formula; space group; system; theory; result
Fe6TeO12; R-3, no. 148; -; r2SCAN; "mass density 4.90 g/cc; ΔE vs. competing phases 85 meV/atom; E_coh per atom 4.87 eV atom⁻¹"
zirconium iron silicide (ZrFeSi); Pnma, no. 62; nonmagnetic calculation; r2SCAN; "mass density 6.58 g/cc; E_coh per atom 5.63 eV atom⁻¹; total DOS at the Fermi energy 0.325 per eV per atom"